DFT results

Calculations on the etch step (*N)2SiF2 + CHF3(g) → (*N)SiF3 + *N(CHF2) (CHF3 breaking the Si-N back bond; once the site has reacted with 1 HF; the site also has a dative bond to *NH2) on β-Si₃N₄(0001) (F: 6.0 nm⁻², NH: 6.0 nm⁻²) (A_cell = 1.50 nm²) with r2SCAN+rVV10 (remark: this method missed its lab check on barriers) yield an activation barrier relative to the adsorbed reactants of 2.65 eV, a TS energy relative to isolated reactants of 2.33 eV, a reverse barrier of 2.18 eV and an overall forward barrier (maximum energy rise between any two states in reaction order) of 2.65 eV.
Calculations on the etch step *Ga + *OH + HCl(g) → *Ga-Cl + H2O(g) (HCl turning OH into H2O; once the site has reacted with 1 HCl) on clean β-Ga₂O₃(010) surface (A_cell = 1.37 nm²) with RPBE//r2SCAN+rVV10 (remark: not checked against measurements; a barrierless path may exist; the surface is metastable, as it has a lower form) yield an activation barrier relative to the adsorbed reactants of 0.29 eV, a TS energy relative to isolated reactants of 0.34 eV and a reverse activation energy relative to the adsorbed products of 0.94 eV.
With r2SCAN+rVV10, we obtain for the reaction BH3 → BH2* + H* (dissociative adsorption) on unpassivated Cu(111) surface (in-plane supercell area 0.88 nm²) (remark: this method missed its lab check on barriers) an activation barrier relative to the adsorbed state of 0.59 eV, an ETS relative to separated reactants of -1.11 eV and a reverse barrier of 0.15 eV.
With HSE06-D3(BJ)//r2SCAN+rVV10, we obtain for the etch step (*O)SiCl3 + HCl(g) → *OH + SiCl4(g) (HCl breaking the last Si-O back bond; once the site has reacted with 2 HCl) on α-cristobalite SiO₂(101) at a single-silanol coverage of 4.9 groups/nm² (A_cell = 1.63 nm²) (remark: r2SCAN+rVV10 missed its lab check on barriers) an activation barrier relative to the adsorbed reactants of 1.91 eV, a TS energy relative to isolated reactants of 1.41 eV and a reverse activation energy relative to the adsorbed products of 1.33 eV.
With rev-vdW-DF2//r2SCAN+rVV10, we obtain for the etch step (*Ge)GeCl3 + H(g) → *Ge• + GeHCl3(g) (H• breaking the last Ge-Ge back bond; once the site has reacted with 2 Cl2) on Si₀.₅Ge₀.₅(100)-(2×1):Cl (one Cl per dimer atom) (at a site with one Ge that starts bonded to Cl at 2.17, Cl at 2.17, Cl at 2.19 and Ge at 2.57 Å, whose 2.57 Å bond breaks, 1.22 nm² cell) (remark: r2SCAN+rVV10 missed its lab check on barriers; a lower path may exist; includes the strain of a crowded layer; one random arrangement of the alloy; semilocal DFT tends to lower or remove radicals' barriers) an activation barrier relative to the adsorbed reactants of 0.17 eV, a TS energy relative to isolated reactants of 0.11 eV and an overall activation energy (maximum energy rise from any state to any later state, desorption included) of 0.35 eV.
With RPBE//r2SCAN+rVV10, we obtain for the reaction O-TaCl4* + H2O → O-TaCl3(OH)* + HCl (co-reactant's ligand exchange; following O-H* + TaCl5 → O-TaCl4* + HCl; the grafted Ta is bonded to one O and two OH of the surface) on hydroxylated α-Al2O3(0001), with 15.3 bridging OH per nm² (1.37 nm² cell) (remark: r2SCAN+rVV10 missed its lab check on barriers; a higher saddle may lie on the way; a lower path may exist) an energy barrier relative to the adsorbed reactants of 0.90 eV and a TS energy relative to isolated reactants of 0.61 eV.
Calculations on the ligand transfer O* + SF4 → O-SF3* + F*, which hands F to a top La atom (originally bonded to 6 O) on clean (0001) face of hexagonal-phase La₂O₃ (1.20 nm² slab cell) with HSE06-D3(BJ)//r2SCAN+rVV10 (remark: not checked against measurements) yield an activation barrier relative to the adsorbed state of 0.00 eV, a transition state energy with respect to the separated reactants of -1.44 eV and a reverse barrier of 0.45 eV.
With rev-vdW-DF2//r2SCAN+rVV10, we obtain for the reaction PH2* + H* → PH* + H2(g) (elimination from an adsorbed fragment; the group's H leaves with the other site's H) at two bonded surface atoms (Ga-PH2 and Sb-H) on otherwise clean GaSb(110) surface (in-plane supercell area 1.58 nm²) (remark: not checked against measurements; a higher saddle may lie on the way) an Ea of 1.13 eV and a reverse activation energy from the adsorbed products of 0.84 eV.